Simulation summary

ordered TaMoGe0.5Si3.5 (space group Imm2) by AM05 -> N(E) within ~0.4 eV of EF 0.281 states/eV per atom
ordered VWSe3.5Te0.5 (space group P3m1) by PBE+D3(BJ) -> N(E) within ~0.4 eV of EF 0.329 states/eV per atom, spin polarization P close to the Fermi level -23.82 %, largest atomic spin magnetic moment 0.865 Bohr magnetons